First-principles data

## 3C-SiC, Mg_i, 1×10²⁰ cm⁻³ of defects in the +2 charge state, neglecting phonon-carrier scattering
HSE06 (partly with r2SCAN force constants) + T-matrix and Boltzmann transport results
remark: the same calculation in r2SCAN missed its lab check on dopants that give free carriers; the defect's scattering is probably a little low; may not be converged in the phonon mesh
phonon thermal conductivity at 300 K including only the defect's force-constant perturbation and not its mass: 322 W/mK

## α-Al2O3, K_Al, q = -2, K relaxed off-site, no electron–phonon scattering, defect density 1e20 cm⁻³, isotropic average
r2SCAN + T-matrix and Boltzmann transport results
remark: this method missed its lab check on dopants that give free carriers
κ_L (300 K, defect mass perturbation only): 38.7 W/mK

## BN (space group F-43m), vacancy on N's site, charge +1, no free-carrier scattering, 1e20 defects/cm³
r2SCAN + T-matrix and Boltzmann transport results
remark: this method missed its lab check on dopants that give free carriers; the defect's scattering is probably a little low; a lower structure may have been missed; this charge state may not be the stable one
k_L (T = 300 K, boundary scattering length 20 nm): 53.9 W/mK
k_L (T = 300 K, boundary scattering length 100 nm): 125 W/mK
k_L (T = 300 K, boundary scattering length 1000 nm): 234 W/mK

## ZnInGaO4 (space group R3m), Nb_Zn, orientationally averaged, ordered configuration, 1×10²⁰ cm⁻³ defects in the +3 charge state, without scattering by free carriers
PBEsol (partly with r2SCAN force constants) + T-matrix and Boltzmann transport results
remark: the same calculation in r2SCAN missed its lab check on dopants that give free carriers; the defect's scattering is probably a little low; the real, disordered material conducts heat much less well
lattice thermal conductivity at 300 K with defect scattering from force-constant changes only: 17.2 W/mK

## zinc-blende GaAs (space group F-43m), Gd on Ga's site, neutral
HSE06 (partly with r2SCAN force constants) + T-matrix and Boltzmann transport results
remark: the same calculation in r2SCAN missed its lab check; from a small supercell, whose images affect the defect strongly
lattice thermal conductivity (LTC) with 1 × 10^17 defects/cm^3 at T = 300 K: 45.9 W/mK
κ_lat(300 K) at a defect concentration of 1×10¹⁸ cm⁻³: 43.9 W/mK
phononic thermal conductivity at 300 K with 1 × 10¹⁹ defects per cubic centimetre: 35.9 W/mK
κ_ph (T = 300 K, N_def = 1 × 10²⁰ cm⁻³): 20.6 W/mK
lattice thermal conductivity at 300 K for a defect concentration of 1 × 10²¹ cm⁻³: 8.02 W/mK

## wurtzite ZnO (space group P63mc), V on Zn's site, charge +3, no free-carrier scattering, 1e20 defects/cm³, averaged over directions
PBEsol (partly with r2SCAN force constants) + T-matrix and Boltzmann transport results
remark: the same calculation in r2SCAN missed its lab check on dopants that give free carriers
κ_L (300 K, defect mass perturbation only): 45.7 W/mK

## cubic BAs (space group F-43m), Ga on B's site, neutral
HSE06 (partly with r2SCAN force constants) + T-matrix and Boltzmann transport results
remark: the same calculation in r2SCAN missed its lab check
lattice thermal conductivity (LTC) with 1 × 10^17 defects/cm^3 at T = 300 K: 1590 W/mK
κ_lat(300 K) at a defect concentration of 1×10¹⁸ cm⁻³: 1340 W/mK
phononic thermal conductivity at 300 K with 1 × 10¹⁹ defects per cubic centimetre: 632 W/mK
κ_ph (T = 300 K, N_def = 1 × 10²⁰ cm⁻³): 183 W/mK
lattice thermal conductivity at 300 K for a defect concentration of 1 × 10²¹ cm⁻³: 63.6 W/mK

## cubic In2O3, Fe_i, charge state +2, 4 unpaired electrons, free-carrier scattering neglected
HSE06 (partly with r2SCAN force constants) + T-matrix and Boltzmann transport results
remark: the same calculation in r2SCAN missed its lab check on dopants that give free carriers; the defect's scattering is probably a little low; leaves out scattering by the defect's spin or reorientation; may not be converged in the phonon mesh; rough, as it's largely extrapolated to long waves; rough, as an atom is too loosely held to be harmonic; rough, as it relaxed to another structure than r2SCAN's; that move may be an artifact of one k-point
lattice thermal conductivity at 300 K for a defect concentration of 1 × 10²¹ cm⁻³: 3.20 W/mK

## diamond (C), Ag_C, neutral charge state, spin moment 3 μ_B, defect density 1×10²⁰ cm⁻³
r2SCAN + T-matrix and Boltzmann transport results
remark: this method missed its lab check; leaves out scattering by the defect's spin or reorientation
κ_L (300 K, defect mass perturbation only): 537 W/mK
lattice thermal conductivity at 300 K with defect scattering from force-constant changes only: 795 W/mK

## wurtzite InN (space group P63mc), Ga on In's site, neutral, 1e20 defects/cm³, averaged over directions
PBEsol (partly with r2SCAN force constants) + T-matrix and Boltzmann transport results
remark: the same calculation in r2SCAN missed its lab check; the host's gap nearly or wholly closes in this functional
k_L (T = 300 K, boundary scattering length 20 nm): 10.3 W/mK
k_L (T = 300 K, boundary scattering length 100 nm): 23.7 W/mK
k_L (T = 300 K, boundary scattering length 1000 nm): 47.0 W/mK

## GaN, B_N, defect charge +4, off-center B resembling an interstitial next to a vacancy, scattering by free carriers excluded, mean over crystal directions
r2SCAN + T-matrix and Boltzmann transport results
remark: this method missed its lab check on dopants that give free carriers; the defect's scattering is probably a little low; rough, as a distortion around the defect is nearly unstable
lattice thermal conductivity (LTC) with 1 × 10^17 defects/cm^3 at T = 300 K: 237 W/mK
κ_lat(300 K) at a defect concentration of 1×10¹⁸ cm⁻³: 215 W/mK
phononic thermal conductivity at 300 K with 1 × 10¹⁹ defects per cubic centimetre: 137 W/mK
κ_ph (T = 300 K, N_def = 1 × 10²⁰ cm⁻³): 52.1 W/mK

## GaP, Ge_Ga, 1×10²⁰ cm⁻³ of defects in the +1 charge state, neglecting phonon-carrier scattering
r2SCAN + T-matrix and Boltzmann transport results
remark: this method missed its lab check on dopants that give free carriers; the defect's scattering is probably a little low
k_L (T = 300 K, boundary scattering length 20 nm): 7.71 W/mK
k_L (T = 300 K, boundary scattering length 100 nm): 20.9 W/mK
k_L (T = 300 K, boundary scattering length 1000 nm): 54.1 W/mK

## beta-Ga2O3 (space group C2/m), N on O's site, threefold (two tetrahedral Ga neighbors) O site, neutral, 1 unpaired electron, 1e20 defects/cm³, averaged over directions
r2SCAN + T-matrix and Boltzmann transport results
remark: this method missed its lab check; leaves out scattering by the defect's spin or reorientation
k_L (T = 300 K, boundary scattering length 20 nm): 6.00 W/mK
k_L (T = 300 K, boundary scattering length 100 nm): 9.94 W/mK
k_L (T = 300 K, boundary scattering length 1000 nm): 15.2 W/mK

## MgO (space group Fm-3m), Sb on Mg's site, charge +1, no free-carrier scattering
HSE06 (partly with r2SCAN force constants) + T-matrix and Boltzmann transport results
remark: the same calculation in r2SCAN missed its lab check on dopants that give free carriers; the defect's scattering is probably a little low
lattice thermal conductivity (LTC) with 1 × 10^17 defects/cm^3 at T = 300 K: 54.8 W/mK
κ_lat(300 K) at a defect concentration of 1×10¹⁸ cm⁻³: 54.4 W/mK
phononic thermal conductivity at 300 K with 1 × 10¹⁹ defects per cubic centimetre: 51.1 W/mK
κ_ph (T = 300 K, N_def = 1 × 10²⁰ cm⁻³): 36.3 W/mK
lattice thermal conductivity at 300 K for a defect concentration of 1 × 10²¹ cm⁻³: 15.0 W/mK

## Si, Zn_i, 1 × 10²⁰ neutral defects per cubic centimeter
PBEsol (partly with r2SCAN force constants) + T-matrix and Boltzmann transport results
remark: the same calculation in r2SCAN missed its lab check; from a small supercell, whose images affect the defect strongly
phonon thermal conductivity at 300 K including only the defect's force-constant perturbation and not its mass: 103 W/mK

## Ge, O_Ge, neutral, O relaxed off-center, defect concentration 1 × 10²⁰ cm⁻³
r2SCAN + T-matrix and Boltzmann transport results
remark: this method missed its lab check; rough, as an atom is too loosely held to be harmonic; sensitive to a small gap between the defect's levels
κ_L (300 K, defect mass perturbation only): 52.5 W/mK
lattice thermal conductivity at 300 K with defect scattering from force-constant changes only: 21.8 W/mK